We ran r²SCAN+rVV10 on a lone tungsten adatom on a pseudomorphic Pd monolayer film on Mo(110) (remark: this method missed its lab check on metal adatoms; the adatom is metastable, as it's lower once it enters or rearranges the surface; the added element's arrangement is assumed) and found that its adsorption energy relative to the free atom (negative = bound) is -4.092 eV. When a Co adatom on Cu(111) is calculated with DFT (PBEsol) (remark: the same calculation in r2SCAN+rVV10 missed its lab check on metal adatoms), the adsorption energy relative to the free atom (negative = bound) is -3.315 eV. When an adsorbed Ir monomer on Ta(110) stretched biaxially by 1.5% is calculated with DFT (PBEsol) (remark: the same calculation in r2SCAN+rVV10 missed its lab check on metal adatoms), the adsorption energy relative to the free atom (negative = bound) is -9.018 eV. When a single Ru adatom on the Ru_0.75Co_0.25 surface alloy on Ru(0001) (alloyed in the top layer only) is calculated with r²SCAN+rVV10 (remark: this method missed its lab check on metal adatoms; the added element's arrangement is assumed), the adsorption energy relative to the free atom (negative = bound) is -5.407 eV. When one magnesium atom adsorbed on a graphene sheet is calculated with DFT (PBEsol) (remark: the same calculation in r2SCAN+rVV10 missed its lab check on metal adatoms), the adsorption energy relative to the free atom (negative = bound) is -0.060 eV. When a single W adatom on the W_0.75Si_0.25 surface alloy on W(110) (alloyed in the top layer only) is calculated with r²SCAN+rVV10 (remark: this method missed its lab check on metal adatoms; the added element's arrangement is assumed), the adsorption energy relative to the free atom (negative = bound) is -6.481 eV. We ran DFT (PBEsol) on an isolated Mo atom adsorbed on Rh(111) covered by two pseudomorphic Cu overlayers (remark: the same calculation in r2SCAN+rVV10 missed its lab check on metal adatoms; the adatom is metastable, as it's lower once it enters or rearranges the surface; functionals disagree on its spin; the added element's arrangement is assumed) and found that its adsorption energy relative to the free atom (negative = bound) is -2.989 eV. When an O adatom on Al(111) is calculated with RPBE (remark: not checked against measurements), the adsorption energy relative to the free atom (negative = bound) is -6.929 eV. When a single Ir adatom on Ir(111) with Ge in a quarter of its top layer is calculated with RPBE (remark: the same calculation in r2SCAN+rVV10 missed its lab check on metal adatoms; the adatom is metastable, as it's lower once it enters or rearranges the surface; the adatom is partly embedded, or the surface buckles under it; the added element's arrangement is assumed), the adsorption energy relative to the free atom (negative = bound) is -4.840 eV. When a single Rh adatom on bare CoSi2(111), ending in a Si-Co-Si trilayer is calculated with rev-vdW-DF2 (remark: the same calculation in r2SCAN+rVV10 missed its lab check on metal adatoms), the adsorption energy relative to the free atom (negative = bound) is -6.762 eV. We ran rev-vdW-DF2 on a single gold atom supported on bare α-Al2O3(0001) (remark: the same calculation in r2SCAN+rVV10 missed its lab check on metal adatoms) and found that its adsorption energy relative to the free atom (negative = bound) is -1.015 eV. We ran RPBE on an isolated Co adatom on the bare RuAl(110) surface (remark: the same calculation in r2SCAN+rVV10 missed its lab check on metal adatoms) and found that its adsorption energy relative to the free atom (negative = bound) is -3.444 eV.